DFT results

- CuLiF₂ in #166: DFT-HSE06 E_f -2.2 eV/atom
- AgAuO₂ in #53: MACE-MPA-0 (machine-learned potential) (remark: doubtful: it relaxed to a cell whose proportions differ from the given one's by over 8%) E_f -0.3 eV/atom
- NbAl₃O₇ in #63: DFT-r2SCAN E_f -2.8 eV/atom
- AlLuLa₂O₆ in #14: WC (remark: doubtful: it includes the strain energy of another functional's geometry) E_f -3.6 eV/atom
- AlGa₃Sb₂As₂ in #42: DFT-PBEsol E_f -0.2 eV/atom
- PdHf₂Te₃Se₃ in #146: revTPSS (remark: doubtful: it includes the strain energy of another functional's geometry) E_f -0.8 eV/atom
- PtNiMnSc in #216: DFT-HSE06 E_f -0.8 eV/atom
- Ru3ZnGa2 in P4/mmm: DFT (LDA) (remark: doubtful: it includes the strain energy of another functional's geometry) E_f -0.2 eV/atom